marcasite iron disulphide, (001)-plane biaxial strain: +1.5%
functional: DFT-r2SCAN
conduction-band effective mass: 1.58 m_e

CsCuH2O2 (space group C2)
functional: PBEsol+D3
conduction-band effective mass: 0.67 m_e

strontium monoxide (space group No. 129)
functional: rev-vdW-DF2
conduction-band effective mass: 0.38 m_e
experimental value: SrO (Fm-3m): electron mass = 0.77 m_e (polaron, Hall mobility)

Cd3MnTe4 (space group No. 25)
functional: DFT (LDA)
conduction-band effective mass: 0.11 m_e

GeSi4 (space group No. 160), +3% strain along [11-20], no Poisson relaxation
functional: DFT-PBEsol
remark: doubtful: the gap is so narrow that the bands may be inverted
conduction-band effective mass: 0.29 m_e

Al3As6Ga2In (space group No. 6)
functional: DFT (LDA)
conduction-band effective mass: 0.05 m_e

BiS3Sb, nanosheet
functional: DFT-r2SCAN
conduction-band effective mass: 0.21 m_e

Cd5HgZn2Se8 (space group P3m1)
functional: PBE+D3(BJ)
conduction-band effective mass: 0.05 m_e

Ba2O6TiZr (space group No. 123)
functional: DFT-PBEsol
remark: doubtful
conduction-band effective mass: 0.67 m_e

O6PbSnTi2 (space group No. 123)
functional: DFT-PBEsol
remark: doubtful
conduction-band effective mass: 0.65 m_e

Ge4S7Se, nanosheet, fixed Sn4SeS7 cell
functional: DFT-PBEsol
conduction-band effective mass: 0.36 m_e

PtRb2S2 (space group No. 71)
functional: DFT-PBEsol
conduction-band effective mass: 0.69 m_e

As2Ga3InP2 (space group No. 25), (001)-plane biaxial strain: +1%
functional: BLYP
conduction-band effective mass: 0.05 m_e

S8Sn3Zr, nanosheet
functional: DFT-PBE
conduction-band effective mass: 0.37 m_e

Mg3S5SeZn3 (space group No. 156), -0.75% uniaxial deformation along [11-20]
functional: LAK
conduction-band effective mass: 0.26 m_e

ClLiPY (space group No. 160)
functional: AM05
conduction-band effective mass: 0.77 m_e

B3N4Sc (space group No. 8)
functional: DFT-PBE
conduction-band effective mass: 1.14 m_e

GaN2Sc (space group No. 166), +1.5% strain along [0001], no Poisson relaxation
functional: DFT-PBE
conduction-band effective mass: 0.52 m_e

wurtzite beryllium monosulfide
functional: AM05
conduction-band effective mass: 0.42 m_e

Mo4SSe7 (space group P3m1), +1% biaxial strain in the (0001) plane
functional: GFN1-xTB (tight binding)
remark: doubtful: it relaxed to a cell whose proportions differ from the given one's by over 8%
conduction-band effective mass: 0.88 m_e

wurtzite-derived magnesium germanium nitride
functional: PBE+D3
conduction-band effective mass: 0.24 m_e

GeMgO2 (space group No. 99)
functional: DFT-r2SCAN
conduction-band effective mass: 0.59 m_e

Ge2HfO8Zr (space group No. 119)
functional: DFT (LDA)
conduction-band effective mass: 0.49 m_e

nickel tantalate (space group No. 2)
functional: DFT-r2SCAN
remark: doubtful
conduction-band effective mass: 2.78 m_e